Simulation summary

compound	symmetry	system	functional	result	experimental value
triclinic Sb2S3	P-1	-	TASK	computed electronic band gap 2.38 eV	Sb2S3 (orthorhombic, Pnma): band gap = 1.7 eV (300 K)
hexagonal VTaB4	P6/mmm	1/1 SL	HISS+SOC	computed electronic band gap 0.00 eV	-
rhombohedral Sc2SbTe	R3m	-	DFT-r2SCAN	lattice parameter along the a axis 4.086 Å; lattice parameter c 21.38 Å; crystal density 5.465 g/cm3; ⟨d_NN⟩ 2.911 Å	-
hexagonal In2CuPtTi2	P-6m2	-	DFT-HSE06	lowest ω_opt(Γ) (< 0 if imaginary) 64.54 cm⁻¹	-